amorphous SiO₂ surface with an OH density of 4.1 nm⁻², reaction O-H* + Ru(PhEt)(Et-chd) → O-Ru(PhEt)(Et-chd·H)* (Ru(PhEt)(Et-chd) = (1-ethyl-1,4-cyclohexadiene)(ethylbenzene)ruthenium) at a full inhibitor layer of (dimethylamino)trimethylsilane (bound by SiMe3(NMe2) + H* → SiC3H9* + C2H7N; 2.8 per nm²), less one molecule per cell,, lateral cell area 1.45 nm², under 10 Pa of gas / transition-state theory on rev-vdW-DF2//r2SCAN+rVV10 (remark: not checked against measurements; an unconfirmed saddle; one patch of a glass that a learned potential made; the product can fall back, so it assumes a further step that takes 1 s; the slab has a lower form; with estimated vibrations) / log10 of the net rate per site in s⁻¹ at 150 °C, ignoring competing reactions -18.1 / log10 of the net rate per site in s⁻¹ at 250 °C, ignoring competing reactions -17.8 / log10 of the net rate per site in s⁻¹ at 350 °C, ignoring competing reactions -17.6